crystal & space group & system & functional & remark & result \\
\hline
a-In–Ga–Zn–O with cation ratio In:Ga:Zn = 2:3:1 & - & Ga atom (with a share of the trapped electrons; neighbours O at 1.84, 1.90 and 1.91 Å; nearest metal Ga at 2.43 Å; 4.59 Å from the defect) at an O vacancy holding one H (charge -1; as H on metal; the missing O was bonded to 2 In and 1 Ga; nearest metals In at 1.6 Å, Ga at 2.4 Å, In at 2.4 Å, Ga at 2.8 Å and Zn at 3.1 Å) & LAK ΔSCF on r²SCAN geometries & not checked against measurements; a learned potential made the glass; metals trap two of the electrons, and in HSE06 such forms are almost never as stable as charge +1; without the cell's charged background, about 0.2 eV higher per unit of positive charge & core-electron binding energy shift ΔCEBE of Ga 2p from the Ga mean in the defect-free film -0.46 eV \\
a-In–Ga–Zn–O with cation ratio In:Ga:Zn = 3:2:1 & - & Ga atom (neighbours O at 1.83, 1.84, 2.06 and 2.30 Å; H at 1.59 Å; nearest metal Zn at 3.00 Å; 1.59 Å from the defect) at an O vacancy holding one H (charge -1; as H on metal; the missing O was bonded to 2 In and 2 Ga; nearest metals Ga at 1.6 Å, In at 2.1 Å, Ga at 2.2 Å, In at 2.8 Å and Zn at 3.4 Å) & HSE06 ΔSCF on r²SCAN geometries & not checked against measurements; a learned potential made the glass; it may ionize in a larger cell; metals trap two of the electrons, and in HSE06 such forms are almost never as stable as charge +1; without the cell's charged background, about 0.2 eV higher per unit of positive charge & core-electron binding energy shift ΔCEBE of Ga 2p from the Ga mean in the defect-free film -0.51 eV \\
SiO2 on the polar faces of GaN & - & Ga atom (bonded to 3 N at 1.96 to 2.00 Å; 0.0 Å from the defect's centre; 0.7 Å into the GaN from the interface at the Ga face (0001) of GaN) at a Ga dangling bond (backed by three N) (charge 0; spin moment 1 μB; 0.7 Å into the GaN from the interface at the Ga face (0001) of GaN) in a stack & r²SCAN ΔSCF on HSE06 geometries & atoms' shifts narrowly missed their lab check; one small model of the interface; the mean of any spin-split line & change in the same atom's Ga 2p binding energy on introducing the defect 0.08 eV \\
a-In–Ga–Zn–O with cation ratio In:Ga:Zn = 4:1:1 & - & Ga atom (neighbours O at 1.80, 1.85 and 1.89 Å; H at 1.64 Å; nearest metal In at 3.36 Å; 1.64 Å from the defect) at interstitial H (charge -1; as H on metal; nearest metals Ga at 1.6 Å, In at 2.0 Å, In at 3.1 Å, In at 3.3 Å and In at 3.4 Å) & LAK ΔSCF on r²SCAN geometries & not checked against measurements; a learned potential made the glass; usually not the lowest form at this charge; includes a lasting rearrangement of the glass; without the cell's charged background, about 0.2 eV higher per unit of positive charge & core-electron binding energy shift ΔCEBE of Ga 2p from the Ga mean in the defect-free film 0.07 eV \\
melt-quenched amorphous InGaZnO4 (quench rate 270 K/ps) & - & Ga atom (neighbours O at 1.83, 1.85, 1.85 and 1.87 Å; nearest metal Ga at 3.02 Å; 2.35 Å from the defect) at interstitial H (charge +1; as a hydroxyl; nearest metals Ga at 2.4 Å, Zn at 2.5 Å, Ga at 3.2 Å, Ga at 3.3 Å and In at 3.4 Å) & LAK ΔSCF on r²SCAN geometries & not checked against measurements; a learned potential made the glass; without the cell's charged background, about 0.2 eV higher per unit of positive charge & core-electron binding energy shift ΔCEBE of Ga 2p from the Ga mean in the defect-free film 0.47 eV \\
a-In–Ga–Zn–O with cation ratio In:Ga:Zn = 1:4:1 & - & Ga atom (neighbours O at 1.85, 1.95, 1.97 and 2.22 Å; H at 1.57 Å; nearest metal Ga at 3.10 Å; 1.57 Å from the defect) at interstitial H (charge -1; as H on metal; nearest metals Ga at 1.6 Å, Zn at 2.4 Å, Ga at 2.8 Å, Zn at 2.9 Å and Ga at 3.0 Å) & r²SCAN ΔSCF & not checked against measurements; a learned potential made the glass; usually not the lowest form at this charge; without the cell's charged background, about 0.2 eV higher per unit of positive charge & core-electron binding energy shift ΔCEBE of Ga 2p from the Ga mean in the defect-free film -0.31 eV \\
amorphous indium-gallium oxide (1:1 In:Ga) & - & Ga atom (neighbours O at 1.83, 1.84, 1.85 and 1.88 Å; nearest metal Ga at 2.81 Å), quenched sample no. 8, free of defects & r²SCAN ΔSCF & not checked against measurements; a learned potential made the glass & core-electron binding energy shift ΔCEBE of Ga 2p from the Ga mean in the defect-free film 0.00 eV \\
a-In–Ga–Zn–O with cation ratio In:Ga:Zn = 10:1:1 & - & Ga atom (with a share of the trapped electrons; neighbours O at 1.84, 1.88 and 1.94 Å; nearest metal In at 2.90 Å; 1.72 Å from the defect) at an O vacancy (charge 0; the missing O was bonded to 3 In and 1 Ga; nearest metals Ga at 1.7 Å, In at 1.9 Å, In at 2.4 Å, In at 2.9 Å and In at 3.5 Å) & r²SCAN ΔSCF & not checked against measurements; a learned potential made the glass & core-electron binding energy shift ΔCEBE of Ga 2p from the Ga mean in the defect-free film -0.37 eV \\
monoclinic Ga2O3 & - & complex of chlorine substituting for oxygen and sulfur substituting for oxygen, charge +1, on the O site with 3 Ga at 1.84 to 1.94 Å, atom: Ga with 4 O at 1.90 to 2.07 Å, 1 S at 2.29 Å and 1 Cl at 2.47 Å, 2.3 Å from the defect & r²SCAN ΔSCF & such values missed their lab check, which had only other elements & Ga 2p binding energy shift with respect to the corresponding site in the pristine bulk 0.70 eV; Ga 2p binding energy minus its site-averaged value in the defect-free lattice 0.66 eV; initial-state component of the gallium 2p XPS chemical shift, referenced to the same crystallographic site in the defect-free host 0.99 eV; ΔE_B(Ga 2p) due to final-state effects (vs. the same site in the pristine host) -0.29 eV \\
amorphous gallium-zinc oxide (1:1 Ga:Zn) & - & Ga atom (with a share of the trapped electrons; neighbours O at 1.83, 1.91 and 1.97 Å; nearest metal Zn at 2.34 Å; 4.07 Å from the defect) at interstitial H (charge -1; as a hydroxyl; nearest metals Zn at 2.2 Å, Zn at 2.3 Å, Zn at 2.4 Å, Zn at 2.5 Å and Zn at 2.8 Å) & LAK ΔSCF on r²SCAN geometries & not checked against measurements; a learned potential made the glass; metals trap two of the electrons; includes a lasting rearrangement of the glass; without the cell's charged background, about 0.2 eV higher per unit of positive charge & core-electron binding energy shift ΔCEBE of Ga 2p from the Ga mean in the defect-free film -0.56 eV \\
amorphous gallium-zinc oxide (2:1 Ga:Zn) & - & Ga atom (neighbours O at 1.90, 1.91, 1.98 and 1.98 Å; H at 1.59 Å; nearest metal Ga at 2.89 Å; 1.59 Å from the defect) at interstitial H (charge -1; as H on metal; nearest metals Ga at 1.6 Å, Ga at 2.5 Å, Zn at 2.6 Å, Ga at 2.9 Å and Ga at 3.1 Å) & HSE06 ΔSCF on r²SCAN geometries & not checked against measurements; a learned potential made the glass; usually not the lowest form at this charge; without the cell's charged background, about 0.2 eV higher per unit of positive charge & core-electron binding energy shift ΔCEBE of Ga 2p from the Ga mean in the defect-free film -0.82 eV \\
amorphous Ga-Zn oxide (Ga:Zn = 5:1) & - & Ga atom (neighbours O at 1.85, 1.88, 1.90 and 1.94 Å; nearest metal Ga at 2.87 Å; 3.09 Å from the defect) at interstitial H (charge +1; as a hydroxyl; nearest metals Ga at 2.4 Å, Zn at 2.5 Å, Ga at 3.0 Å, Ga at 3.1 Å and Ga at 3.2 Å) & r²SCAN ΔSCF & not checked against measurements; a learned potential made the glass; without the cell's charged background, about 0.2 eV higher per unit of positive charge & core-electron binding energy shift ΔCEBE of Ga 2p from the Ga mean in the defect-free film 0.39 eV \\
amorphous indium-gallium oxide (1:5 In:Ga) & - & Ga atom (with a share of the trapped electrons; neighbours O at 1.88, 1.92 and 1.97 Å; nearest metal In at 2.64 Å; 1.49 Å from the defect) at an O vacancy (charge 0; the missing O was bonded to 1 In and 2 Ga; nearest metals In at 1.4 Å, Ga at 1.5 Å, Ga at 2.5 Å, In at 3.4 Å and Ga at 3.6 Å) & LAK ΔSCF on r²SCAN geometries & not checked against measurements; a learned potential made the glass & core-electron binding energy shift ΔCEBE of Ga 2p from the Ga mean in the defect-free film 0.03 eV \\
wurtzite GaN & P63mc & interstitial Be, charge +2, atom: Ga with 4 N at 1.87 to 2.03 Å and 1 Be at 2.26 Å, 2.3 Å from the defect & r²SCAN ΔSCF & such values missed their lab check, which had only other elements & Ga 2p core-level binding energy shift from the defect-free crystal 1.28 eV; Ga 2p initial-state CLS vs. defect-free bulk 1.35 eV; ΔE_B(Ga 2p) due to final-state effects (vs. the pristine host) -0.07 eV \\